## CHf2Se (#160), Mo_Hf (site 1 of 2), site fraction 1/14
PBEsol results
energy of substitution: 2.7 eV

## IrNi4Sc5 (#123), (1 0 1) slab, 9.2 Å thick film
HSE06 results
remark: doubtful: it includes the strain energy of another functional's geometry
γ_surf: 1.9 J/m²

## N4Nb2WZr (#156)
PBEsol results
single-crystal elastic constant C33: 564.3 GPa
single-crystal elastic constant C44: 165.0 GPa
polycrystalline Poisson's ratio ν (Hill average): 0.276
longitudinal wave speed c_L in a polycrystal: 7.428 km/s
transverse acoustic velocity v_T in polycrystalline form: 4.132 km/s
elastic-constant Debye temperature T_D: 623.7 K

## Cd3S6Te2Zn5 (#156), I_S (site 2 of 6), site fraction 1/18
r2SCAN+D4 results
energy of substitution: 1.9 eV

## InGa3PAs3 (R3m)
HSE06 results
volume: 24 A^3/atom

## CsC2N5 (C2/c), (001) surface, 12.0 Å film
r2SCAN+SOC results
remark: doubtful: it includes the strain energy of another functional's geometry
γ_surf: 0.1 J/m²

## MnNiS4, P_S (next to 1 Mn and 2 Ni) in a sheet, site fraction 1/24
r2SCAN+rVV10 results
remark: doubtful: it includes the strain energy of another functional's geometry
energy of substitution: 1.3 eV

## N7Ti2Zr5 (#166)
SevenNet-0 (machine-learned potential) results
G_VRH: 105.3 GPa
polycrystalline Young's modulus (Hill): 278.4 GPa
single-crystal elastic constant C11: 397.4 GPa
single-crystal elastic constant C12: 183.8 GPa
single-crystal elastic constant C13: 210.0 GPa
single-crystal elastic constant C33: 342.0 GPa

## Zr2Ta2MoC5 (C2/m), neutral C interstitial, 30-atom cell, from the pure elements
r2SCAN results
formation energy: 3.4 eV

## Al5Cu2, slab model of the (101) surface, thickness ≈ 8 Å, Co substituted for the outermost Cu
AM05 results
net magnetic moment μ: 0.1 μ_B/atom

## B2 AlNi, Ag_Al, site fraction 1/16
LDA results
remark: doubtful: it includes the strain energy of another functional's geometry
energy of substitution: 1.8 eV

## CaNi2Zn3 (#191), Sn_Zn (site 1 of 2), dopant: Sn, 11.1%
r2SCAN+rVV10 results
mean density of states in a window of roughly ±0.4 eV centred on E_F: 0.486 states/eV per atom